Calculated properties

optB88-vdW//rev-vdW-DF2 run on the reaction CH3N(CH3)CH2C(CH3)(O)O* + O* → CH3N(CH3)CHC(CH3)(O)O* + OH* on Cu(111) (remark: the same calculation in rev-vdW-DF2 missed its lab check) finished: barrier height from the separately adsorbed reactants = 1.11 eV
r²SCAN+rVV10//rev-vdW-DF2 run on the reaction CH3* + O* → CH2* + OH* on Ru(10-15) (remark: the same calculation in rev-vdW-DF2 missed its lab check) finished: barrier height from the separately adsorbed reactants = 1.52 eV